Simulation summary

amorphous La50Te50 oxide was studied in r2SCAN meta-GGA (remark: a learned potential made the glass), where its static dielectric constant equals 17.6.
Within r2SCAN meta-GGA, amorphous arsenic-tellurium-sulfur (5 at.% As, 45 at.% Te and 50 at.% S) (remark: a learned potential made the glass) is found to have a static dielectric constant of 22.1.
a-Si11.7Ti2.3Te19.3O66.7 was studied in r2SCAN meta-GGA (remark: a learned potential made the glass), where its static dielectric constant equals 13.5.
a-Al21.7Zn16.9B4.8O56.6 was studied in r2SCAN meta-GGA (remark: a learned potential made the glass), where its static dielectric constant equals 8.81.
Within r2SCAN meta-GGA, a-Al22.8Zr8.8Hf8.4O42.6N17.4 (remark: a learned potential made the glass) is found to have a static dielectric constant of 16.7.
Within r2SCAN meta-GGA, a-Zn14.1Mg13.7In13.2Ga4.6O54.4 (remark: a learned potential made the glass) is found to have a static dielectric constant of 12.5.
a-Al24.4Ti9.2La4.6O61.8 was studied in r2SCAN meta-GGA (remark: a learned potential made the glass), where its static dielectric constant equals 14.1.
Within r2SCAN meta-GGA, a-Ta22.4La5Al3.7O68.9 (remark: a learned potential made the glass) is found to have a static dielectric constant of 18.9.
Within r2SCAN meta-GGA, a-Sn13.5In10.3Si9.6Ga2.1O64.6 (remark: a learned potential made the glass) is found to have a static dielectric constant of 10.7.
Within r2SCAN meta-GGA, a-Hf26.5Al4.1Si3.4O66 (remark: a learned potential made the glass) is found to have a static dielectric constant of 16.7.
Within r2SCAN meta-GGA, a-Ti17.6Nb11.3Ge2.5O68.6 (remark: a learned potential made the glass) is found to have a static dielectric constant of 26.7.
a-Zr21.9Ba17.2O60.9 was studied in r2SCAN meta-GGA (remark: a learned potential made the glass), where its static dielectric constant equals 18.7.